Within MS-B86bl, the (010) surface plane of orthorhombic Ti2TaAl3 intermetallic (Cmmm, orthorhombic) (5.9 Å film) is found to have an electron work function of 3.94 eV.
The (100) surface plane of orthorhombic NiBi intermetallic (Cmcm, orthorhombic) (9.2 Å film) was studied in MS-PBEl, where its electron work function equals 4.30 eV.
Within AM05, the (110) surface plane of tetragonal CoPt5Ni4 intermetallic (P4/mmm, tetragonal) (7.6 Å film) is found to have an electron work function of 4.98 eV.
Within HSE03, a monoclinic La3NSeTe(110) slab (P21/m, monoclinic) (11.4 Å film) is found to have an electron work function of 2.60 eV.